r2SCAN+rVV10 predicts that hexagonal Ir3 Mo3 Pt1 (P63/m, No. 176) has a net spin moment of 0.0 Bohr magnetons per atom.